First-principles data

* bond scission in Mo(NH₃)(CO)₂* to give Mo(NH₃)(CO)* and CO* on a β-Mo₂N(001) slab terminated by Mo and N atoms: rev-vdW-DF2 (remark: this method puts whole depositions too far uphill; the surface itself rearranges) reaction energy with each species adsorbed separately 0.82 eV
* Ge, substitutional nitrogen (N_Ge), at the measured lattice, charge 0, spin 1/2, about C3v symmetry, nucleus: N with 4 Ge at 2.10 to 2.13 Å, part of the defect, 2.12 Å from the atom with the most spin: HSE06 (remark: probably depends on the cell's size; sensitive to the k-mesh) Np↑ − Np↓ in the atom's PAW sphere -0.008 electrons
* the gas-phase dissociative ionization e⁻ + AlCl2(OtBu) → AlCl2 + OtBu⁺ (rearranged) + 2 e⁻: ωB97M-V//ωB97X-D3(BJ) (remark: not checked against measurements) 0 K thermochemical threshold energy 10.82 eV
* wurtzite GaN with Zn on 16.7% of the cation sites and Ti on 16.7% of the cation sites, stress-free, one quasi-random Ga32Zn8Ti8N48 cell, uniform polarization reversal through the layered hexagonal structure: LDA (remark: not checked against measurements) activation barrier for ferroelectric switching 294.1 meV per formula unit, energy difference between the reversed and initial states at fixed dopant positions -0.7 meV per formula unit, half of the polarisation reversal 2P_s along the c-axis 132.6 μC/cm²
* Ru(0001) (clean surface), reaction HfCl4 → HfCl3* + Cl* at a full inhibitor layer of hexanethiol (bound by HexSH → C6H13S* + ½ H2; 5.7 per nm²), less one molecule per cell,, 1.57 nm² cell: rev-vdW-DF2//r²SCAN+rVV10 (remark: not checked against measurements; the inhibitors move aside, over an unknown barrier; the top may be a constrained point on the way into the layer) transition-state energy relative to the separated reactants 0.76 eV, increase in TS energy caused by the inhibitor, relative to the uninhibited surface, each at its best site 3.08 eV
* antipolar orthorhombic Pbca HfO₂ with an aluminum cation fraction of 6.25% and a compensating oxygen-vacancy concentration of 1.56% of O sites, clamped to the polar phase's (001) plane at -3% biaxial strain, in its own lowest orientation, one quasi-random Hf30Al2O63 cell: LDA (remark: not checked against measurements) pseudocubic lattice parameter, shortest axis 4.810 Å, bpc (apc ≤ bpc ≤ cpc) 5.012 Å, pseudocubic long-axis length 5.191 Å
* gaseous Ni(vtms)(CO)3, vtms: vinyltrimethylsilane: PBE0-D3(BJ) molecular dipole 2.01 D, highest occupied molecular orbital eigenvalue, ε_HOMO -6.99 eV, computed HOMO–LUMO gap 6.02 eV, E_ZPVE 471.8 kJ/mol, standard molar entropy S°_m(298 K) 572 J/(mol K), harmonic wavenumber of the strongest infrared band 2119 cm⁻¹
* splitting of chemisorbed or physisorbed Si(CH₃)₃ into Si(CH₃)₂* + CH₃* on aluminum-terminated θ-CuAl₂(001): harmonic transition-state theory on rev-vdW-DF2 (remark: this method missed its lab check on barriers) log10 of the forward rate constant in s⁻¹ at 200 °C 2.7, log10 of the forward rate constant in s⁻¹ at 300 °C 4.5, log10 of the forward rate constant in s⁻¹ at 400 °C 5.7, lg(k_rev/s⁻¹) at 300 °C, site-normalised, unit coverages 3.1